First-principles data

## La2AgSn (Fm-3m)
r²SCAN results
nearest neighbours (La–Ag): 3.38 Å
nearest neighbours (La–Sn): 3.38 Å

## Ni-Ir-Zn compound Ni6IrZn3 (P21/m, monoclinic)
r²SCAN results
nearest neighbours (Ni–Zn): 2.46 Å
nearest neighbours (Ni–Ir): 2.49 Å
nearest neighbours (Ni–Ni): 2.50 Å

## Li-Sm-Sn compound LiSmSn (P63mc, hexagonal)
r²SCAN results
nearest neighbours (Li–Sn): 2.73 Å
nearest neighbours (Li–Sm): 3.16 Å

## AcTeBr (Pnma, orthorhombic)
r²SCAN+rVV10 results
nearest neighbours (Ac–Br): 3.20 Å
nearest neighbours (Ac–Te): 3.41 Å